formula, space group, theory, remark, highest zone-center phonon frequency [cm⁻¹]
Mn2Fe5Pt, P4mm, PET-OMat-S (machine-learned potential), without LO-TO splitting, 274
Al₄CoNi₃, "P4/mmm, tetragonal", PET-OMat-S (machine-learned potential), without LO-TO splitting, 365